- model 3 of the SiO$_{2}$/Si(001) interface, Si atom (bonded to 1 H at 1.46 Å and 3 O at 1.62 to 1.64 Å; bonded to the added H; 1.9 Å into the amorphous SiO2 from the interface) at a regular Si-Si bond with added H (charge 0; spin moment 1 μB; 0.5 Å into the Si from the interface) in a stack: HSE06 ΔSCF (remark: atoms' shifts narrowly missed their lab check; one small model of the interface; the mean of any spin-split line; the passivant doesn't stay bonded at the defect; the named bond stays whole, and another breaks; the frozen core made Si's shifts 12% too large in test molecules) Si 2p chemical shift relative to the same atom in the absence of the defect 0.15 eV